formula  case  method  remark  result
isolated neutral Ar–V atom pair  lowest electronic state found, unrestricted calculation  scalar-relativistic MP2  unlike r2SCAN's  excess of α over β electrons at an interatomic distance of 0.8 Å 1; excess of α over β electrons at an interatomic distance of 1.3 Å 3; excess of α over β electrons at an interatomic distance of 1.4 Å 3
CHCC adsorbed on N-terminated ε-TaN(10-11)  -  rev-vdW-DF2  this method missed its lab check  E$_{form}$ using CH$_{4}$ gas and H$_{2}$ gas as references 3.39 eV
gas-phase reaction Ru(CO)3(tBu-dad) → Ru(CO)3 + tBu-dad  tBu-dad: 1,4-di-tert-butyl-1,4-diazabutadiene  a collision-limit estimate on r²SCAN-D4//PBE0-D3(BJ)  not checked against measurements; the program warned about an electronic state  log10 of an upper bound on the high-pressure rate constant in s⁻¹ at 200 °C -10.1; log10 of an upper bound on the high-pressure rate constant in s⁻¹ at 300 °C -4.6; log10 of an upper bound on the high-pressure rate constant in s⁻¹ at 400 °C -0.8
a-InGaZnO$_{4}$ obtained at a quenching rate of 3 K ps⁻¹  O atom (bonded to 2 In and 2 Ga; 3.37 Å from the defect) at interstitial H (charge +1; as a hydroxyl; nearest metals Ga at 2.5 Å, Zn at 2.7 Å, Zn at 2.7 Å, In at 2.8 Å and Zn at 2.8 Å)  LAK on r²SCAN geometries  such values missed their lab check; a learned potential made the glass  C_Q(¹⁷O) -1.84 MHz
step NH$_{3}$* + F* → NH$_{2}$* + HF* on Mo(110) with a preadsorbed F coverage of 10.7 nm⁻²  surface cell area 1.12 nm²  optB88-vdW//rev-vdW-DF2  the same calculation in rev-vdW-DF2 missed its lab check on clean surfaces' barriers; the layer has a lower arrangement that the search missed; the layer rearranges into a higher form than its reference, and a lower one may exist  ΔΔE_TS (covered − clean, each vs. gas phase) 0.17 eV
CuO(acac)(ads) → CuO(ads) + acac(ads) on Cu(111)  acac: acetylacetonate  optB88-vdW//rev-vdW-DF2  the same calculation in rev-vdW-DF2 missed its lab check; an earlier saddle may be higher  energy barrier for the surface reaction from the adsorbed initial state 0.87 eV
gas-phase ion-pair formation e⁻ + MoCl5(NHtBu) → MoCl4(NHtBu)⁺ + Cl⁻ + e⁻  -  ωB97M-V//ωB97X-D3(BJ)  not checked against measurements; the neutral has a lower form  reaction threshold energy from thermochemistry at 0 K 6.01 eV
monoclinic hafnium(IV) oxide  hydrogen dopant on an oxygen site (H$_{O}$), threefold-coordinated O site, -1 charge state, off-center H, free-carrier scattering neglected, defect concentration 1×10²⁰ cm⁻³, directionally averaged  HSE06 (partly with r²SCAN force constants) + T-matrix and Boltzmann transport  the same calculation in r2SCAN missed its lab check on dopants that give free carriers; the change in the bonds probably reaches beyond the atoms calculated; the host's anharmonic force constants fit less well than usual; rough, as an atom is too loosely held to be harmonic  κ$_{lat}$ at 300 K with the defects modeled as pure mass disorder 13.0 W/(m·K)